Computed values

Compound & Space group & Functional & Remark & Energy of mixing from Pb5SSe4 and Pb5STe4 in the Immm structure [meV/atom] \\
\hline
Pb5STeSe3 & Imm2 & HSE12 & doubtful: it includes the strain energy of another functional's geometry & 13.21 \\